Calculated properties

With LAK on r²SCAN geometries, we obtain for an O atom (bonded to 2 Ga and 1 Zn; 2.67 Å from the defect) at interstitial H (charge -1; as a hydroxyl; nearest metals Ga at 2.3 Å, Zn at 2.5 Å, Ga at 2.7 Å, Ga at 2.8 Å and Zn at 3.0 Å) in low-density a-InGaZnO4 (ρ = 4.75 g/cm³) (remark: such values missed their lab check; a learned potential made the glass; it may ionize in a larger cell; metals trap two of the electrons, and in HSE06 such forms are almost never as stable as charge +1; includes a lasting rearrangement of the glass) a ¹⁷O C_Q of 4.67 MHz.